Computed values

hexagonal Ta₂CrN₃ [P6̄m2], pressure: 4 GPa / SevenNet-l3i5 (machine-learned potential) / volume 10.1 A^3/atom